DFT-HSE06 run on AuPt4Ti5 [P4/mmm] finished: average DOS within approximately ±0.2 eV of the Fermi level = 0.793 states/eV per atom
DFT-HSE06 run on MnScNS [P4/mmm] finished: average DOS within approximately ±0.2 eV of the Fermi level = 0.087 states/eV per atom, spin polarization ratio near the Fermi energy = 14.80 %, largest local magnetic moment (spin contribution) = 4.384 μ_B
DFT-PBEsol run on In5As2Sb3 [Immm], on the lattice of In5P2Sb3 finished: average DOS within approximately ±0.2 eV of the Fermi level = 0.532 states/eV per atom
DFT-HSE06 run on Mn2Sb3 [R-3c] finished: average DOS within approximately ±0.2 eV of the Fermi level = 0.450 states/eV per atom, spin polarization ratio near the Fermi energy = -10.15 %, largest local magnetic moment (spin contribution) = 3.522 μ_B
DFT-r2SCAN run on SrNi3O4 [Cmmm], on the lattice of SrCu3O4 finished: average DOS within approximately ±0.2 eV of the Fermi level = 0.466 states/eV per atom, spin polarization ratio near the Fermi energy = -98.86 %, largest local magnetic moment (spin contribution) = 1.224 μ_B
DFT-PBEsol run on Hg5Se4Te [Immm], on the lattice of Sn5Se4Te (remark: doubtful) finished: average DOS within approximately ±0.2 eV of the Fermi level = 0.606 states/eV per atom
DFT-r2SCAN run on AgIn5 [Cmmm] finished: average DOS within approximately ±0.2 eV of the Fermi level = 0.407 states/eV per atom
mBEEF run on TiNi4Pt5 [P4/mmm] finished: average DOS within approximately ±0.2 eV of the Fermi level = 0.892 states/eV per atom, spin polarization ratio near the Fermi energy = -45.54 %, largest local magnetic moment (spin contribution) = 0.968 μ_B
LDA (VWN) run on TiPt2Se6 [C2/m] finished: average DOS within approximately ±0.2 eV of the Fermi level = 0.240 states/eV per atom
DFT-HSE06 run on AgNi [Pmma] finished: average DOS within approximately ±0.2 eV of the Fermi level = 0.290 states/eV per atom, spin polarization ratio near the Fermi energy = -14.47 %, largest local magnetic moment (spin contribution) = 0.965 μ_B
DFT-PBEsol run on CoMo5W2 [Pmmm] finished: average DOS within approximately ±0.2 eV of the Fermi level = 0.832 states/eV per atom, spin polarization ratio near the Fermi energy = -20.22 %, arithmetic mean of the Voigt and Reuss shear moduli = 114.1 GPa, Young's modulus (Voigt–Reuss–Hill average) = 301.2 GPa, largest local magnetic moment (spin contribution) = 1.231 μ_B, Voigt-Reuss-Hill Poisson ratio ν_VRH = 0.320
r²SCAN+rVV10 run on Al3CuCo3Ir [P4mm] finished: average DOS within approximately ±0.2 eV of the Fermi level = 0.537 states/eV per atom, spin polarization ratio near the Fermi energy = -44.62 %, largest local magnetic moment (spin contribution) = 1.935 μ_B
optB88-vdW run on NbHf2Te3SSe2 [Cm] finished: average DOS within approximately ±0.2 eV of the Fermi level = 0.478 states/eV per atom
r²SCAN+D3(BJ) run on SnZrS2Se2 [Cm] finished: average DOS within approximately ±0.2 eV of the Fermi level = 0.081 states/eV per atom
DFT-r2SCAN run on RhHf3 [Cmcm], on the lattice of Ti3Rh finished: average DOS within approximately ±0.2 eV of the Fermi level = 0.686 states/eV per atom, arithmetic mean of the Voigt and Reuss shear moduli = 88.45 GPa, Young's modulus (Voigt–Reuss–Hill average) = 240.4 GPa, Voigt-Reuss-Hill Poisson ratio ν_VRH = 0.359, longitudinal sound speed in the polycrystalline material = 4.863 km s⁻¹, polycrystalline transverse sound velocity = 2.283 km s⁻¹
DFT-PBEsol run on CaIn2 [P63/mmc], +3% biaxial strain in the (11-20) plane finished: average DOS within approximately ±0.2 eV of the Fermi level = 0.180 states/eV per atom, ΔE vs. the undeformed cell = 11.31 meV/atom, mean in-plane normal stress in the tension-positive convention = 2.165 GPa